Ba2ReO4 in I4/mmm, #139 by HSE06 => theoretical VBM–CBM gap 2.2 eV
Fe6As2P in Amm2, #38 by r²SCAN => magnetic moment per atom 0.0 μ_B/atom
SrPb2(PF6)F5 in P1, gap: HSE06, wavelength: 589, thickness: 500 by r2SCAN+rVV10 with independent particles and HSE06's gap, at long wavelengths => n(0) (IPA) 1.61, long-wavelength birefringence in the independent-particle approximation 0.016
RhTeBr in P2/m, #10 by r2SCAN+rVV10 => crystallographic density Dx 7.20 g cm⁻³, energy of cohesion 3.57 eV atom⁻¹, density of states at the Fermi level 0.444 per eV per atom
Mg7O6(OH)2 in I4/mmm, #139 by r²SCAN => enthalpy of formation -2.6 eV atom⁻¹
BaPtP in P2_13, #198 by r²SCAN => average volume per atom 24 Å3/atom
defect chalcopyrite zinc thiogallate by r2SCANh => theoretical lowest direct bandgap 3.59 eV, crystallographic density Dx 3.78 g cm⁻³, energy relative to the most stable decomposition products -31 meV/atom; vs observed: density 3.8 g/cm³ (defect chalcopyrite, structure uncertain)
Nb3Ir2Si3 in Cmcm, no spin by PBE => crystallographic density Dx 10.10 g cm⁻³, energy of cohesion 6.90 eV atom⁻¹, density of states at the Fermi level 0.53 per eV per atom